Simulation summary

formula, symmetry, functional, result
C12H20N2O2S, P21, r2SCAN+rVV10 shifted to the HSE06 gap, refractive index at long wavelengths 1.64; electronic permittivity 2.71; refractive index at 589 nm 1.67; birefringence at long wavelengths 0.152; birefringence at 589 nm 0.171; Abbe number 37
K4BeBi2, R-3m, r2SCAN shifted to the HSE06 gap with spin–orbit coupling, refractive index at long wavelengths 2.45; electronic permittivity 6.02; refractive index at 589 nm 2.91; birefringence at long wavelengths 0.519; birefringence at 589 nm 0.731; onset of direct absorption at 1 per μm 1.49 eV
C21H13ClO, P-1, r2SCAN+rVV10 shifted to the HSE06 gap, refractive index at long wavelengths 1.97; electronic permittivity 3.89; refractive index at 589 nm 2.15; birefringence at long wavelengths 0.549; birefringence at 589 nm 0.828; onset of direct absorption at 1 per μm 2.63 eV
Rb2NaTcF6, I4/mmm, r2SCAN shifted to the HSE06 gap, refractive index at long wavelengths 1.51; electronic permittivity 2.28; refractive index at 589 nm 1.52; birefringence at long wavelengths 0.004; birefringence at 589 nm 0.004; onset of direct absorption at 1 per μm 4.48 eV
MgMo2O2(PO4)2, P-1, r2SCAN+U shifted to the HSE06 gap, refractive index at long wavelengths 2.07; electronic permittivity 4.29; refractive index at 589 nm 1.95; birefringence at long wavelengths 0.561; birefringence at 589 nm 0.293; onset of direct absorption at 1 per μm 1.94 eV
BaBi6O4(AsO4)4, P-1, r2SCAN shifted to the HSE06 gap with spin–orbit coupling, refractive index at long wavelengths 2.10; electronic permittivity 4.41; refractive index at 589 nm 2.17; birefringence at long wavelengths 0.054; birefringence at 589 nm 0.063; Abbe number 22
Ba3CdNb2O9, P-3m1, r2SCAN shifted to the HSE06 gap, refractive index at long wavelengths 2.10; electronic permittivity 4.41; refractive index at 589 nm 2.15; birefringence at long wavelengths 0.021; birefringence at 589 nm 0.023; Abbe number 30
Ba4PdRe2O12, C2/m, r2SCAN shifted to the HSE06 gap, refractive index at long wavelengths 2.37; electronic permittivity 5.62; refractive index at 589 nm 2.56; birefringence at long wavelengths 0.114; birefringence at 589 nm 0.166; onset of direct absorption at 1 per μm 2.76 eV